crystal & system & method & remark & result \\
\hline
β-Si3N4(0001) slab terminated by 6.0 NH2 and 6.0 NH per square nanometer of surface & N atom (in NH; bonded to H, and to N of the surface; accepting an H bond from N) of reacted atomic N (turned into NH (with H from the slab, on N)), adsorption density 0.67 nm⁻² & r²SCAN ΔSCF on r²SCAN+rVV10 geometries & its lab check passed, but had no case like this; other products may be lower; about the mean of a spin-split line & ΔBE_initial(N 1s) vs. substrate peak 1.81 eV \\
distorted cubic TaN(100) without adsorbates & N atom (bonded to 2 C and Hf, and to Ta of the surface; N-C 1.47 to 1.48 Å, N-Hf 2.13 Å, N-surface Ta 2.37 Å) of intact adsorbed Hf(NEtMe)4, adsorption density 0.65 nm⁻² & r²SCAN ΔSCF on r²SCAN+rVV10 geometries & its lab check passed, but had no case like this; the thin slab distorts; the surface is metastable, as it has a lower form; the slab is probably too thin, so it may be 0.4 eV off & ΔBE_initial(N 1s) vs. substrate peak 0.21 eV \\
clean Cu(111) surface & N atom (bonded to 2 C and Si, and to Cu of the surface; one of 2 alike) of intact adsorbed SiMe(NMe2)3, adsorption density 1.14 nm⁻² & r²SCAN ΔSCF on r²SCAN+rVV10 geometries & not checked against measurements & initial-state part of the N 1s shift (relative to N bonded to 2 C and Si in gaseous SiMe(NMe2)3, after adding the adsorbate-free surface's work function) 2.78 eV \\